Task: estimate the r2SCAN+rVV10 result for an isolated Mo adatom on O-covered W(110) (0.5 ML O in threefold hollows, 2×1 structure) (remark: the adatom is metastable, as it's lower once it enters or rearranges the surface).
Answer: d(ad–O), shortest, most stable site 2.13 Å, elevation above the unadsorbed surface's outermost atom at the energetically lowest site 0.70 Å, net Bader charge at the lowest-energy adsorption site 0.35 e and unsigned Hirshfeld spin moment of the adatom in its ground-state adsorption site 0.00 μB

Task: estimate the r2SCAN+rVV10 result for a single Ru adatom on bare α-Al2O3(0001) (remark: functionals disagree on its spin).
Answer: d<sub>min</sub>(adatom–O) at the saddle point of the lowest-energy hopping path 2.30 Å, transition-state height above the clean surface's topmost atom, for the lowest-barrier hop 1.87 Å, q<sub>Bader</sub> at the saddle point of the easiest hop 0.00 e and absolute value of the Hirshfeld-projected spin moment on the adatom, easiest-hop TS 3.61 μB